DFT results

We ran HSE06 on magnesium zinc platinum oxide (Mg3Zn5Pt4O16) (P2, no. 3) and found that its formation energy per atom is -1.43 eV atom⁻¹.

When beryllium cobalt aluminum oxide (BeCoAlO4) (P4122, no. 91) is calculated with r2SCAN, the formation energy per atom is -2.49 eV atom⁻¹.

When gadolinium titanium oxide (Gd8Ti4O19) (P-1, no. 2) is calculated with r2SCAN, the formation energy per atom is -3.59 eV atom⁻¹.

When Cu4Si4As4SeS3 (Pm, no. 6) is calculated with HSE06, the formation energy per atom is -0.35 eV atom⁻¹.

When indium aluminum nitride (InAl4N5) (P21, no. 4) is calculated with r2SCAN, the formation energy per atom is -1.31 eV atom⁻¹.

When Mg3Cd4Zn8SnSe16 (Pm, no. 6) is calculated with HSEsol, the formation energy per atom is -0.85 eV atom⁻¹.

When nickel aluminum germanide (Ni2Al5Ge) (P21/m, no. 11) is calculated with r2SCAN, the formation energy per atom is -0.34 eV atom⁻¹.

We ran r2SCAN on intermetallic Hf12Re5Os4Ag5 (Cmmm, no. 65) and found that its formation energy per atom is -0.42 eV atom⁻¹.